{"formula": "zinc-blende SiGe", "sg": "F-43m", "case": "vacancy of Ge next to a vacancy of Si, an ordered alloy, charge -3, spin 1/2, about C1 symmetry, nucleus: Ge with 3 Si at 2.43 to 2.45 Å, 3.3 Å from the atom with the most spin", "xc": "DD-PBE0 on HSE06 geometries", "remark": "sensitive to the k-mesh; rough, as it's sensitive to the k-mesh; the isotropic part lacks core polarization", "isotropic ⁷³Ge hyperfine coupling a [MHz]": -17.9, "axial ⁷³Ge hyperfine coupling b (A∥ = a + 2b) [MHz]": -0.45}
{"formula": "diamond-cubic Ge", "sg": "Fd-3m", "case": "vacancy of Ge, at the measured lattice, charge -3, spin 1/2, about C1 symmetry, nucleus: Ge with 4 Ge at 2.46 to 2.52 Å, 5.63 Å from the atom with the most spin", "xc": "hybrid DFT (HSE06)", "remark": "probably depends on the cell's size; sensitive to the k-mesh; the isotropic part lacks core polarization", "isotropic ⁷³Ge hyperfine coupling a [MHz]": -7.04, "axial ⁷³Ge hyperfine coupling b (A∥ = a + 2b) [MHz]": -0.99}